tetragonal YCu2ScO2Se2 (space group #99) by r2SCAN meta-GGA => electron polaron mass 3.1 m0